First-principles data

Formula  Space group  System  Theory  Remark  Result
tetragonal Ca2Rh4CuAs3  P-4m2, No. 115  -  r2SCAN  -  resistivity times mean free path along worst axis 19.6 ×10⁻¹⁶ Ω m²
monoclinic In3NpCl7  Cm, No. 8  -  r2SCAN+U  -  energy of formation -1.5 eV per atom
La2Pd3Ge  Fmmm  -  r2SCAN  -  unscreened plasma energy of free electrons 2.71 eV; least unscreened plasma energy over polarisations 2.08 eV; lowest plasmon 10.88 eV; plasmonic quality −ε1/ε2 at 633 nm 0.12; sunlight absorbed by an opaque piece 44 %; daylight through a 10 nm film 34 %
tetragonal thorium nitride chloride  P4/nmm, No. 129  -  r2SCAN  -  electron density of states mass 0.73 m_e; effective density of conduction states at 300 K 1.6e+19 per cm³; distance to the next conduction band 0.97 eV; hole mass 1.2 m_e; hole density of states mass 6.1 m_e; effective density of valence states at 300 K 3.8e+20 per cm³
orthorhombic Cs2CdH4  Pnma, No. 62  -  r2SCAN  -  mean Bader basin volume (Cs) 40.2 Å³; mean Bader basin volume (Cd) 24.6 Å³; mean Bader basin volume (H) 14.9 Å³
Si3As4  P-43m  -  r2SCAN  -  volume 22 Å³ per atom
monoclinic Ba3Pa2PuN6  C2/m, No. 12  -  r2SCAN  -  states at Fermi level with spin-orbit coupling 0.36 per eV per atom
tetragonal NbV2Au2  I4/mmm, No. 139  -  r2SCAN  metallic, and in good metals electrons carry most of the heat  bulk over shear modulus 2.49; longitudinal sound speed 4.33 km/s; transverse sound speed 2.21 km/s; mean sound speed 2.48 km/s; Debye temperature 291 K; minimum lattice thermal conductivity 0.76 W/(m K)
Y2FeAuC  P4/mmm  -  r2SCAN  -  colour CIELAB (L*) 76; colour CIELAB (a*) -2; colour CIELAB (b*) 3; colour CIELAB (C*) 3
orthorhombic Sc3ZrSb4  Cmmm, No. 65  -  r2SCAN+rVV10  -  electrons per atom (filled shells, Sb 5p) 3.9; band centre from the Fermi level (filled shells, Sb 5p) -3.03 eV
orthorhombic LiBaAcO3  Cmcm, No. 63  -  r2SCAN + SOC  -  valence spin splitting 0.00 meV; valence spin splitting coefficient α 0.00 eV Å; conduction spin splitting 0.00 meV; conduction spin splitting coefficient α 0.00 eV Å
Pd9AgZn2  P4/mmm  -  r2SCAN  -  mean Bader charge (Pd) -0.15 e; mean Bader charge (Ag) 0.16 e; mean Bader charge (Zn) 0.58 e
triclinic Li4Mn3Fe3Sb2O16  P1, No. 1  -  r2SCAN+U  -  energy of formation -2.0 eV per atom
trigonal La4Ag3Au2  P-3m1, No. 164  -  r2SCAN  -  resistivity times mean free path along worst axis 26.2 ×10⁻¹⁶ Ω m²
orthorhombic Y3Al2Sn2  Immm, No. 71  119Sn Mössbauer spectrum  r2SCAN  -  isomer shift against CaSnO3 or SnO2 (Sn) 1.76 mm/s; quadrupole splitting (Sn) -0.64 mm/s; field gradient Vzz (Sn) 6.71 ×10²¹ V/m²; field gradient's asymmetry (Sn) 0.97
Mn2Cm2O7  Fd-3m  -  r2SCAN+U  -  sunlight absorbed by an opaque piece 74 %; daylight through a 10 nm film 63 %; mean interband ε2 from 800 to 2500 nm 4.4
CdI2-type cobalt(II) bromide  -  -  r2SCAN+U+rVV10  -  electrons per atom (filled shells, Co 3d) 7.3; band centre from the valence band top (filled shells, Co 3d) -3.37 eV; electrons per atom (filled shells, Br 4p) 5.5; band centre from the valence band top (filled shells, Br 4p) -2.04 eV
orthorhombic BaCu2AlSe4  I222, No. 23  -  r2SCAN+rVV10  -  mean Bader basin volume (Ba) 25.8 Å³; mean Bader basin volume (Cu) 16.0 Å³; mean Bader basin volume (Al) 5.9 Å³; mean Bader basin volume (Se) 32.6 Å³
hexagonal Sm5Ge3C  P63/mcm, No. 193  -  r2SCAN  -  colour CIELAB (L*) 73; colour CIELAB (a*) -2; colour CIELAB (b*) 4; colour CIELAB (C*) 4
BaAgPb2F8  P-1  -  r2SCAN  -  sizes of spin moments (with spin-orbit coupling, Ag) 0.56 μB
La4Bi2PSe  P2/m  -  r2SCAN+rVV10  -  interband ε2 (0.5 eV) 1.1; interband ε2 (0.75 eV) 0.63; interband ε2 (1 eV) 2.0; interband ε2 (1.25 eV) 4.9; interband ε2 (1.5 eV) 7.5; interband ε2 (2 eV) 6.8
hexagonal Sr2Ga3Si  P-6m2, No. 187  -  r2SCAN  -  calculated band gap 0.0 eV
SrLa2Ni4Ga2  C2/m  -  r2SCAN  -  elastic constant (C11) 102 GPa; elastic constant (C12) 54.5 GPa; elastic constant (C13) 55.6 GPa; elastic constant (C22) 137 GPa; elastic constant (C23) 63.6 GPa; elastic constant (C33) 120 GPa
trigonal AgNi2Te3  P-3m1, No. 164  -  r2SCAN  -  unscreened plasma energy of free electrons 2.01 eV; least unscreened plasma energy over polarisations 1.42 eV; lowest plasmon 16.70 eV; plasmonic quality −ε1/ε2 at 633 nm 0.13; sunlight absorbed by an opaque piece 44 %; daylight through a 10 nm film 23 %